compound & symmetry & theory & magnetic moment [μB/atom] \\
\hline
Ru$_7$IrB$_{16}$ & No. 25 & r²SCAN & 0.0 \\
Si$_8$BC$_6$N & No. 31 & r²SCAN & 0.0 \\